Computed values

SevenNet-0 (machine-learned potential) predicts that Ag4Hg2Sn2Se3S5 in P1 has an isotropic shear modulus μ (Hill approximation) of 8.94 GPa, an aggregate Young's modulus Y (VRH) of 25.12 GPa, a highest zone-center phonon frequency of the computed cell of 303.2 cm^-1, an alloy formation enthalpy from the Pmn21 parent compounds Ag<sub>2</sub>HgSnSe<sub>4</sub> and Ag<sub>2</sub>HgSnS<sub>4</sub> of 1.079 meV/atom, a Poisson's ratio (Voigt–Reuss–Hill average) of 0.405 and a speed of sound (longitudinal, polycrystalline) of 3.151 km s⁻¹. MACE-MPA-0 (machine-learned potential) gives Sc<sub>2</sub>RhGeSi in C2/m an isotropic shear modulus μ (Hill approximation) of 60.79 GPa, an aggregate Young's modulus Y (VRH) of 153.1 GPa, a Poisson's ratio (Voigt–Reuss–Hill average) of 0.260, a speed of sound (longitudinal, polycrystalline) of 5.804 km s⁻¹, a S-wave velocity of the polycrystalline material of 3.308 km s⁻¹ and an elastic-constant Debye temperature T<sub>D</sub> of 421.2 K.